Simulation summary

compound & space group & system & theory & mean distance to the nearest neighbour [Å] & distance between the film's outermost nuclei [Å] & shortest distance between two atoms [Å] \\
\hline
Fr2NbBr6 & Fm-3m & (110) surface, 3.8 Å film & DFT-r2SCAN & 2.830 & 3.676 & 2.587 \\